Calculated properties

MACE-MPA-0 (machine-learned potential) run on ordered WGe0.25Si1.75 (#38), substitutional zinc impurity at the silicon site (Zn_{Si}) (site 1 of 5), substitution level 1/21 finished: ΔE_sub = 1.22 eV
r2SCAN run on W2MoSi6 (#21), substitutional vanadium impurity at the molybdenum site, substitution level 1/4 finished: ΔE_sub = -0.29 eV
PBEsol run on PtSeTe (#8), substitutional bismuth impurity at the tellurium site (Bi_{Te}) (site 1 of 3), substitution level 1/9 finished: ΔE_sub = 0.14 eV
PBE+D3 run on Si6C5Ge (#8), substitutional arsenic impurity at the carbon site (As_{C}) (site 3 of 5), substitution level 1/15 (remark: doubtful: it includes the strain energy of another functional's geometry) finished: ΔE_sub = 1.48 eV
PBEsol run on In5AlP4As2 (Cm), N substituting for P (site 2 of 3), 1 in 12 finished: ΔE_sub = 0.87 eV
SevenNet-0 (machine-learned potential) run on cubic Ag2O (Pn-3m), F substituting for O, 1 in 8 finished: ΔE_sub = -0.60 eV
PBEsol run on Sn2S3Te (R-3m), As substituting for S, 1 in 12 finished: ΔE_sub = 1.39 eV
LDA run on C (Fmmm), B substituting for C, 1 in 64 (remark: doubtful: it includes the strain energy of another functional's geometry) finished: ΔE_sub = 1.16 eV
PET-MAD-S 1.6 (machine-learned potential) run on La3Si3Sb (P-6m2), Sn substituting for Sb, 1 in 4 finished: ΔE_sub = 0.12 eV
PBE+D3(BJ) run on TiSnS2Se2 (#156), substitutional bismuth impurity at the tin site (Bi_{Sn}), substitution level 1/4 finished: ΔE_sub = 1.36 eV
PET-OMat-S (machine-learned potential) run on MoReS4 (#2), substitutional selenium impurity at the sulfur site (Se_{S}) (site 3 of 4), substitution level 1/16 (remark: doubtful: it includes the strain energy of another functional's geometry) finished: ΔE_sub = 0.41 eV
r2SCAN run on chalcopyrite cadmium germanium arsenide, substitutional gallium impurity at the germanium site (Ga_{Ge}), substitution level 1/8 finished: ΔE_sub = -0.11 eV